Calculations on the (201) surface of CsBaBi (space group Pnma) with r²SCAN+rVV10 yield a γ_surf of 0.4 J/m². With r2SCAN, we obtain for the (10-11) surface of Ti3V2Ge3 (space group P63/mcm) a γ_surf of 2.2 J/m². With r²SCAN+rVV10, we obtain for the (110) surface of Cs2GeSe3 (space group C2/m, monoclinic) (remark: perhaps lowered by a distortion) a γ_surf of 0.2 J/m². Calculations on the (31-1) surface of Ti3Pd7 (space group C2/m, monoclinic) with r2SCAN yield a γ_surf of 2.0 J/m². Calculations on the (10-12) surface of Y2CS (space group P6_3/mmc, hexagonal) with r2SCAN yield a γ_surf of 1.3 J/m². Calculations on the (001) surface of TaNbO4 (space group C2/m, monoclinic) with r2SCAN yield a γ_surf of 0.9 J/m². Calculations on the (211) surface of InSb2Se (space group P4/mmm) with r²SCAN+rVV10 yield a γ_surf of 0.4 J/m². Calculations on the (011) surface of Ag16Zn8Si8Se31S (space group P1, triclinic) with r2SCAN yield a γ_surf of 0.3 J/m². Calculations on the (02-21) surface of WSe7F48 (space group R-3, rhombohedral) with r²SCAN+rVV10 yield a γ_surf of 0.1 J/m². With PBEsol, we obtain for the (001) surface of Sr2PdSn6 (space group Cmce) a γ_surf of 0.8 J/m². Calculations on the (031) surface of RbGdMo2O8 (rubidium gadolinium bis(molybdate)) (space group Pbcn, orthorhombic) with r2SCAN yield a γ_surf of 0.4 J/m². Calculations on the (11-20) surface of YMg2Au3 (space group P-3m1, trigonal) with r2SCAN yield a γ_surf of 1.1 J/m².